CrRh8 [I4/mmm], (100) surface, 8.0 Å film | rev-vdW-DF2 | electronic density of states near the Fermi level (within about 0.2 eV) 1.262 states/eV per atom